DFT results

Task: estimate the rev-vdW-DF2//r2SCAN+rVV10 result for the reaction O-[C5H13O2Si]* + HfCl4 → O-HfCl3* + [C5H13O2Si]Cl at a full inhibitor layer of trimethoxy(propyl)silane (bound by Si(nPr)(OMe)3 + H* → SiC5H13O2* + CH4O; 2.8 per nm²), less one molecule per cell, on amorphous SiO2 with 4.1 OH per 100 Å² of surface (A = 1.45 nm² per cell) (remark: not checked against measurements; one patch of a glass that a learned potential made; the separated products may be too high; the slab has a lower form).
Answer: reaction energy (from the separated reactants to the separated products) -0.05 eV